DFT results

HSE06 run on tetragonal GeSi3 [P-4m2], Sn_Ge, chemically ordered alloy, elemental reservoirs (Δμi = 0 for all species) (remark: not checked against measurements) finished: formation energy with Fermi level in mid gap = 0.57 eV, most stable charge with Fermi level in mid gap = 0.00 e, formation energy with Fermi level at valence band top (charge 0) = 0.57 eV
HSE06 run on B-Ta2O5 [C2/c], Na_i, μi = μi(pure element) for every species (remark: a lower state may be missing; not checked against measurements) finished: formation energy with Fermi level in mid gap = -1.83 eV, most stable charge with Fermi level in mid gap = 1 e, formation energy with Fermi level at valence band top (charge +1) = -4.21 eV, formation energy with Fermi level at valence band top (charge 0) = 0.45 eV